Formula  Symmetry  Method  Calculated E_gap [eV]
SrCu9Ge4  I4/mcm, tetragonal  r²SCAN  0.00